Simulation summary

## In4SeS3 (space group Pm)
r2SCAN+D3(BJ) results
remark: doubtful: it includes the strain energy of another functional's geometry
formation energy from the elements: -0.74 eV per atom

## orthorhombic PtSe4W (space group No. 31)
rev-vdW-DF2 results
formation energy from the elements: -0.24 eV per atom